Simulation summary

Compound; Symmetry; Case; Functional; Ionisation energy [eV]
(10-14) La2TeF4 surface; R-3m, #166; terminated by F over F and La, from the bulk band edges; hybrid DFT (HSE06); 5.16
(010) MgZn2Se3 surface; Cc, #9; terminated by Zn2Se2 over MgZnSe2, from the bulk band edges; hybrid DFT (HSE06); 6.59
(11-1) lanarkite-type dilead molybdate surface; -; terminated by Pb over O, from the bulk band edges; hybrid DFT (HSE06); 5.95
BiSbSe3; Pnma; (102) surface, ending in Se over Bi, from the bulk band edges; hybrid DFT (HSE06); 5.50
LiMn2O4 (lithium manganese oxide); C2/m, #12; (110) face, terminated by Li over 3 O, from the bulk band edges; hybrid DFT (HSE06); 6.76
CdI2-type MgI2; P-3m1; (10-10) surface, ending in I over Mg, from the bulk band edges; hybrid DFT (HSE06); 7.28
(011) Sr3Si4P6 surface; P2_1/m, #11; terminated by Sr over Sr and SiP2, from the bulk band edges; DFT (r2SCAN); 3.94
(10-11) LiMg4Os2H13 surface; P6_3/mmc, #194; terminated by MgH over MgH3, from the bulk band edges; DFT (r2SCAN); 5.29